| compound | symmetry | system | theory | shortest H-N interatomic distance [Å] | separation of the hydrogen atom from the closest ideal H-neighboring nitrogen lattice site [Å] | site-to-site distance d for the H jump [Å] |
|---|---|---|---|---|---|---|
| tantalum nitride (TaN) | P-62m, no. 189 | H interstitial migration, at the highest saddle for diffusion along [001], H next to 1 N | r²SCAN | 1.07 | 1.05 | 2.91 |